{"compound": "UZrO5", "space_group": "C2/c", "method": "r²SCAN+rVV10", "E_f [eV atom⁻¹]": -3.45}